DFT results

| Formula | Symmetry | Case | Theory | Result |
|---|---|---|---|---|
| Ag2TlAsS4 | I222 | (010) surface, 10.2 Å film | HISS | electron affinity 3.78 eV |
| Ru4Al3Ge3 | Cmmm | - | r2SCAN | calculated band gap 0.00 eV |